DFT results

| crystal | space group | case | theory | outward displacement of the outermost Mg atoms relative to the slab centre [Å] |
|---|---|---|---|---|
| YbMg2Sb2 | P-3m1 | (0001) surface, ending in Mg over Sb | r²SCAN+rVV10 | -0.22 |